Calculated properties

compound  space group  theory  result  measured
Ba3Sc2O6  I4/mmm  r2SCAN  calculated density 5.39 g/cc; decomposition energy (negative if stable) -11 meV per atom; E_coh 6.16 eV/atom  -
Sn4Po3Te  Pm-3m  r2SCAN  calculated density 7.50 g/cc; decomposition energy (negative if stable) 6 meV per atom; E_coh 2.89 eV/atom; D(EF) 0.01 per eV per atom  -
monoclinic KBiP2Se6  P2_1  r2SCAN+rVV10  calculated density 4.82 g/cc; decomposition energy (negative if stable) -28 meV per atom; E_coh 3.17 eV/atom  -
tetragonal ThSnO3  P4/nmm  r2SCAN+rVV10  calculated density 8.37 g/cc; decomposition energy (negative if stable) 52 meV per atom; E_coh 6.77 eV/atom  -
monoclinic K2Si4O9 (potassium tetrasilicate)  C2  r2SCAN  calculated density 2.31 g/cc; decomposition energy (negative if stable) 20 meV per atom; E_coh 5.90 eV/atom  K2Si4O9 (amorphous): density 2.387 g/cm³
cubic MgGaSn  F-43m  PBEsol  calculated density 4.68 g/cc; D(EF) 0.67 per eV per atom  -
MgSnP2  I-42d  r2SCAN  calculated density 3.40 g/cc; decomposition energy (negative if stable) -10 meV per atom; E_coh 3.35 eV/atom  -
hexagonal ZrBeB  P-6m2  r2SCAN  calculated density 5.23 g/cc; decomposition energy (negative if stable) 19 meV per atom; E_coh 5.86 eV/atom; D(EF) 0.35 per eV per atom  -